DFT results

| Formula | Space group | System | Method | Result |
|---|---|---|---|---|
| Sr₃GaP₃ | Cmce | - | r2SCAN+rVV10 | shear modulus 30 GPa; Young's modulus 75 GPa |
| AgHg₂GaTe₄ | I4̄2m | - | r2SCAN+rVV10 | formation energy -0.23 eV/atom |
| MgCd2ZnSe4 | I-42m | temperature: 600, bands: hse06, carriers: electrons, doping: 19 | AMSET without the carriers' screening of phonons (r2SCAN's bands fitted to HSE06's, with spin-orbit coupling) | mobility of electrons at 600 K by AMSET 106 cm²/(V s); mobility of electrons at 600 K by AMSET along the second-best axis 105 cm²/(V s); share of polar phonons in the pure crystal's scattering of electrons at 600 K 96 %; rate at which polar phonons scatter electrons in the pure crystal at 600 K 96.8 per ps; mobility with 10¹⁹ electrons per cm³ at 600 K by AMSET 82 cm²/(V s); conductivity with 10¹⁹ electrons per cm³ at 600 K by AMSET 131 S/cm |
| GaGeSbO₆ | P4₂nm | - | r2SCAN+U | shear modulus 124 GPa; Young's modulus 315 GPa |
| HgSc₂O₄ | C2/m | - | r2SCANh | magnetic moment 0.00 μB/atom |
| cubic SrVO3 | Pm-3m | (210) surface | r²SCAN | work function 3.34 eV |
| Sr₂Pd₆As₅ | I4/mmm | - | r²SCAN | volume 19.1 Å³/atom |
| HfTeO₅ | C2/c | - | r²SCAN | magnetic moment 0.00 μB/atom |